the reaction CH3OH* → CH2OH* + H* on Mo(110) precovered with 2.3 (Cp) per nm², 1.75 nm² cell by rev-vdW-DF2 → carbon-hydrogen distance in the activated complex (bond being broken) 1.45 Å, rigid-slab imaginary frequency at the first-order saddle point, given as a positive number 1081 cm⁻¹, net Bader charge of the adsorbate at the transition state -0.43 e, E$_{ZPE}$(TS) − E$_{ZPE}$(IS) -0.18 eV
monoclinic P21/c HfO$_{2}$ co-doped with La (6.25%) and Ta (6.25%) on the cation sublattice, stress-free, one quasi-random Hf28La2Ta2O64 cell by r2SCAN+rVV10 → mean La charge state from Bader partitioning, positive for electron loss 2.14 e, mean Hf charge state from Bader partitioning, positive for electron loss 2.72 e, mean Ta charge state from Bader partitioning, positive for electron loss 3.03 e, mean O charge state from Bader partitioning, positive for electron loss -1.35 e
amorphous TiO$_{2}$ surface bearing 4.1 OH groups per nm², reaction O-H* + MoO2Cl2 → O-MoO2Cl* + HCl at a full inhibitor layer of 3-hexyne (bound by hexyne + H* → C6H11*; 2.7 per nm²), less one molecule per cell,, 1.46 nm² cell by HSE06-D3(BJ)//r2SCAN+rVV10 (remark: not checked against measurements; one patch of a glass that a learned potential made; the separated products may be too high) → E(separated products) − E(separated reactants) -0.62 eV
sapphire (Al$_{2}$O$_{3}$), P atom occupying an Al lattice site, with the pure elements as reservoirs by HSE06 (remark: not checked against measurements) → E$_{form}$ (E$_{F}$ at midgap) 6.37 eV, stable charge state q at midgap E$_{F}$ 2 e, E$_{f}$(q = +2, E$_{F}$ = E$_{VBM}$) -1.74 eV, E$_{f}$(q = 0, E$_{F}$ = E$_{VBM}$) 7.73 eV, E$_{f}$(q = -1, E$_{F}$ = E$_{VBM}$) 13.84 eV, E$_{f}$(q = -2, E$_{F}$ = E$_{VBM}$) 19.98 eV
clean Ru(0001) surface, reaction MoCl5 → MoCl4* + Cl* at a full inhibitor layer of acetylacetone (enol) (bound by Hacac → C5H7O2* + ½ H2; 2.5 per nm²), 1.57 nm² cell, gas at 10 Pa by transition-state theory on rev-vdW-DF2//r2SCAN+rVV10 (remark: not checked against measurements; from a constrained structure, not a true saddle; its electronic state is in doubt; the adsorbed precursor is ionized, so this holds only at about one per cell; the inhibitors move aside, over an unknown barrier; the rate leaves out the wait in a deeper state, so may be far too fast; the top may be a constrained point on the way into the layer; with estimated vibrations) → Arrhenius activation energy of the reaction from the adsorbed state at 400 °C 0.75 eV, log10 of the rate constant from the adsorbed state in s⁻¹ at 400 °C 6.8
aqueous [In(C2H4NO2)(H2O)4]²⁺, octahedral, singlet, ligand bound by 1 O on N and 1 carbonyl O, protonated at amide N; ligand, in any protonation state: acetohydroxamate by ωB97M-V/SMD//B3LYP-D4 with no outer waters → In IAO atomic charge 1.68 e, intrinsic atomic orbital charge on the acetohydroxamate ligand -0.44 e, average IAO charge per water ligand 0.19 e, partial charge on the most positive H atom from intrinsic atomic orbital analysis 0.450 e
gas-phase reaction AlCl2(NHtBu) → AlCl2 + NHtBu by r2SCAN-D4//PBE0-D3(BJ) (remark: not checked against measurements) → bond strength as the dissociation enthalpy at T = 298 K 390.4 kJ/mol
gas-phase DEA reaction SbFBr + e⁻ → SbBr⁻ + F by CCSD(T)//ωB97X-D3(BJ) (remark: not checked against measurements) → thermodynamic threshold energy at 0 K 2.72 eV
N on O's site in amorphous InGaZnO4, at an O site originally bonded to Ga at 1.83 Å, Zn at 1.93 Å, Zn at 1.96 Å, Fermi level at the conduction band minimum, against ½N2 and ½O2 by HSE06 (relaxed in HSE06) (remark: a learned potential made the glass; not checked against measurements, and a related check on crystals missed; one site in one model; includes a lasting rearrangement of the glass) → formation energy of the defect in the +1 charge state 5.81 eV
dissociative electron attachment to gas-phase IrCl3(OH) forming OH⁻ and IrCl3 by CCSD(T)//ωB97X-D3(BJ) (remark: not checked against measurements) → thermodynamic threshold energy at 0 K 0.71 eV
4H-SiC (P6$_{3}$mc, no. 186), Be atom occupying a C lattice site, on the 2a site with 4 Si neighbours at a mean 1.89 Å by G₀W₀@r2SCAN + r2SCAN relaxation energies (remark: an unsure finite-size correction; the host's gap may be too narrow; not converged with the cell's size; not checked against measurements) → E(4+/3+) - E$_{VBM}$ 0.81 eV
aqueous conversion of [Ge(HO2)(OH)5]²⁻ (octahedral, singlet, ligand bound by 1 O, protonated at O) to [GeO(HO2)(OH)3]²⁻ (trigonal bipyramidal, singlet, ligand bound by 1 O, protonated at O), balanced by liquid water; ligand, in any protonation state: peroxide by LC-ωPBE-D3(BJ)/SMD//B3LYP-D4 with no outer waters (remark: not checked against measurements) → ΔG° at 25 °C 11.0 kJ/mol
surface decomposition of MoF$_{3}$* to MoF$_{2}$* + F* on the Si termination of Mo$_{5}$Si$_{3}$(110) by harmonic transition-state theory on rev-vdW-DF2 (remark: this method missed its lab check on barriers) → log10 k$_{fwd}$ (s⁻¹) at 200 °C 10.9, log10 k$_{fwd}$ (s⁻¹) at 300 °C 11.3, log10 k$_{fwd}$ (s⁻¹) at 400 °C 11.6, log10(k$_{rev}$/s⁻¹) at 300 °C, per site at unit coverages 7.5
gas-phase dissociative electron attachment e⁻ + AlH2(OSiMe3) → AlH2⁻ + OSiMe3 by CCSD(T)//ωB97X-D3(BJ) (remark: not checked against measurements) → thermodynamic threshold energy at 0 K 4.78 eV
dication [Co(C$_{3}$H$_{4}$N$_{2}$)(H$_{2}$O)$_{5}$]²⁺ in water, octahedral, quartet, ligand bound by 1 ring N, protonated at ring N; ligand, in any protonation state: imidazole by B3LYP-D4/C-PCM with no outer waters → O–H bond length for the most positively charged H 0.971 Å, zero-point vibrational energy (ZPVE) 514.0 kJ/mol, CN_Co 6
initial complex formed between RuCl4 and NH3 in the gas phase before the oxidative-addition step that yields RuH(NH2)Cl4, singlet state by ωB97X-D3(BJ) → N–H separation for the bond that undergoes scission in the reaction 1.02 Å, Mayer bond order (MBO) of the N–H bond cleaved during the reaction 0.97, r(Ru–N) for the bond made in the reaction 2.16 Å, Ru-N Mayer bond order (bond formed by the reaction) 0.48, r(Ru–H) for the bond made in the reaction 2.69 Å, Ru-H Mayer bond order (bond formed by the reaction) 0.00
Si, complex formed by a substitutional C dopant and a substitutional Bi dopant, charge +1, C3v symmetry, local vibrational mode: the only one, 2-fold degenerate by PBEsol at r2SCAN's lattice → ω$_{harm}$ (64-site cell, 1 k-point) 642 cm⁻¹
silyl-transfer reaction SiH$_{2}$I$_{2}$ + SiH$_{4}$ → SiH$_{3}$SiH$_{2}$I + HI in the gas phase by PW6B95-D3(BJ)//ωB97X-D3(BJ) (remark: not checked against measurements) → H(TS) − H(separated reactants) at 298 K on the singlet (S = 0) surface 186.2 kJ/mol
low-cristobalite SiO$_{2}$ (101) facet terminated by single silanols at 4.9/nm², surface O atom (bonded to Si, and to Hf of the adsorbate; 0.4 Å below the adsorbate-free surface's top heavy atom) beside the adsorbed product of the step Hf-O-H* + GaMe3 → Hf-O-GaMe2* + CH4 (earlier: HfCl4 binds at O-H and loses Cl as HCl, then H2O replaces the grafted group's Cl with OH, releasing HCl (three times)), coverage 0.61 per nm² by PBEsol ΔSCF on r2SCAN+rVV10 geometries (remark: its lab check passed, but had no case like this; the product may have lower forms) → E$_{B}$(O 1s) (adsorbate-free surface E$_{vac}$ = 0, calibrated to one experimental line) 537.20 eV, XPS chemical shift of O 1s from the substrate component -0.74 eV
adsorbed Mo(H$_{2}$O)(NH$_{2}$) on β-phase Mo$_{2}$N(001) with a mixed Mo–N termination by RPBE//rev-vdW-DF2 (remark: the same calculation in rev-vdW-DF2 missed its lab check) → ΔE$_{f}$ [Mo(s), NH$_{3}$(g), H$_{2}$O(g), H$_{2}$(g) reference] 0.46 eV
amorphous Si2N2O with 1.7 NH2, 3.4 OH and 3.4 NH per nm², reaction O-H* + HfCp(NMe2)3 → O-Hf(NMe2)3* + CpH (HfCp(NMe2)3 = (cyclopentadienyl)tris(dimethylamido)hafnium), 1.18 nm² cell by r2SCAN+rVV10 (remark: this method missed its lab check on barriers; its edge-sharing tetrahedra may be unusually reactive; one patch of a glass that a learned potential made; the slab has a lower form) → activation energy E$_{a}$ referenced to the adsorbed state 0.95 eV, apparent activation energy relative to the separated reactants -0.06 eV
monoclinic AlAu (P2$_{1}$/m, no. 11) by HSE06 (remark: not checked against measurements) → total Fermi surface area, summed over both spins 22.3 Å⁻², average Fermi velocity 12.8 ×10⁵ m/s, N(E$_{F}$) 0.195 states/(eV atom)
tetragonal LaSi$_{2}$ (I4$_{1}$/amd, no. 141), 0.2 at.% excess Si by PBEsol + dilute-defect thermodynamics (remark: the same calculation in r2SCAN missed its lab check on diffusion in compounds; a lower path may exist) → in-plane (⟂ c) effective diffusion activation energy at 300 °C, La vacancy mechanism, including formation and migration terms 3.56 eV, effective E$_{a}$ of diffusion by the divacancy mechanism at 300 °C, basal plane, sum of formation and migration energies 3.49 eV, basal-plane apparent activation energy for diffusion by the La interstitial mechanism at 300 °C, formation plus migration 8.64 eV, basal-plane apparent activation energy for diffusion by the Si interstitial mechanism at 300 °C, formation plus migration 2.53 eV
gaseous SnMeI, name: iodo(methyl)tin by B2GP-PLYP-D3(BJ)//ωB97X-D3(BJ) (remark: not checked against measurements; probably a little low, as the bonds to iodine come out too short) → electron affinity (vertical) 1.13 eV, VDE of the anion 1.35 eV
Ir (Fm-3m), step along [011] on the (100) surface, unreconstructed, one layer high, from the vicinal (11 -1 1) surface with terraces 14.9 Å wide, for the Ir atom with 7 neighbours within 3.25 Å by PBEsol → displacement Δz from the ideal bulk site along the outward normal of the vicinal surface -0.17 Å, average change from bulk in the lengths of bonds to neighboring atoms -2.3 %, occupied d-band center relative to the Fermi level -2.85 eV
amorphous indium gallium zinc oxide (In:Ga:Zn = 1:1:2 in atomic ratio) with interstitial oxygen, at a site where it rests at charge 0 as a peroxide ion, with O bonded to Zn at 1.96 Å, In at 2.16 Å, and O bonded to Zn at 2.00 Å, Zn at 2.25 Å, Fermi level at the conduction band minimum, against ½O2 by DD-PBE0 (remark: a learned potential made the glass; not checked against measurements, and a related check on crystals missed; one site in one model) → formation energy of the defect in the 0 charge state 0.89 eV, formation energy of the defect in the -2 charge state -1.64 eV
Mo(N(CH3)2)4 adsorbed on Si-terminated tetragonal MoSi2(112) by rev-vdW-DF2 (remark: this method missed its lab check on binding energies; some starts fell apart, so it may be short-lived) → harmonic ΔG$_{ads}$ at 200 °C, 10 Pa -0.10 eV, harmonic ΔG$_{ads}$ at 300 °C, 10 Pa 0.21 eV, harmonic ΔG$_{ads}$ at 400 °C, 10 Pa 0.52 eV
surface decomposition of SiBr$_{2}$N(CH$_{3}$)$_{2}$* to SiBrN(CH$_{3}$)$_{2}$* + Br* on the Si termination of NbSi$_{2}$(10$\bar{1}$2) by harmonic transition-state theory on r2SCAN+rVV10//rev-vdW-DF2 (remark: the same calculation in rev-vdW-DF2 missed its lab check on barriers) → log10 k$_{fwd}$ (s⁻¹) at 200 °C 9.0, log10 k$_{fwd}$ (s⁻¹) at 300 °C 9.7, log10 k$_{fwd}$ (s⁻¹) at 400 °C 10.2, log10(k$_{rev}$/s⁻¹) at 300 °C, per site at unit coverages 4.7
(111)Si/SiO$_{2}$ structure (model no. 2), Si atom (bonded to 4 Si at 2.35 to 2.36 Å; 8.6 Å into the Si from the interface) in a stack by HSE06 ΔSCF (remark: atoms' shifts narrowly missed their lab check; one small model of the interface; the frozen core made Si's shifts 12% too large in test molecules) → Si 2p CLS vs. mean BE inside the Si 0.00 eV
gaseous GeH3(NEt2)⁺, doublet, cation of: (diethylamino)germane by ωB97X-D3(BJ) → Hirshfeld charge of the germanium atom 0.45 e, Hirshfeld charge of each terminal hydrogen attached directly to the central germanium -0.02 e, Hirshfeld fragment charge q(NEt2) 0.59 e, Hirshfeld N$_{α}$ − N$_{β}$ for the Ge atom 0.03, integrated spin density per monoatomic H ligand of the central Ge (Hirshfeld partitioning) 0, NEt2 Hirshfeld spin population 0.95
Si-Si cleavage step of a-Si etching by aqueous OH⁻ (modeled at SiH$_{2}$-SiH$_{2}$ in the ring cluster SiH$_{2}$(SiH$_{2}$)$_{3}$), 3 further explicit waters, etchant at 1 mol/L, direct path with no adduct by LC-ωPBE-D3(BJ)/SMD//B3LYP-D4 (remark: this method missed its lab check) → overall free-energy barrier ΔG‡ (25 °C, largest climb from the reactants or any earlier minimum) 58.4 kJ/mol, log10 of the pseudo-first-order Eyring rate constant per bond in s⁻¹ at 25 °C and 1 mol/L etchant 2.6
dissociation of CHClI$_{2}$ into CHI$_{2}$ and Cl in the gas phase by B2GP-PLYP-D3(BJ)//ωB97X-D3(BJ) (remark: not checked against measurements) → ΔE$_{diss}$(0 K) 3.06 eV